Simulation summary

rearranged form of amorphous Al2O3 with F, one impact of a neutral 50 eV Ar atom, incident along the normal, on a line that passes 0.41 Å from Al 1.6 Å below the top and 1.94 Å from O 0.8 Å below the top, slab at 0 K
functional: r2SCAN molecular dynamics
remark: not checked against measurements; one trajectory, not a mean; a learned potential made the glass
number of the slab's bonds left broken: 0.00

0.9 HF nm⁻² on initially bare 4H-SiC(11-20), removal of one surface atom as SiF(g), 1.07 nm² surface cell
functional: HSE06//r2SCAN+rVV10
remark: not checked against measurements; an upper bound
removal energy (at the easiest site found, with any ligands taken from the surface): 8.94 eV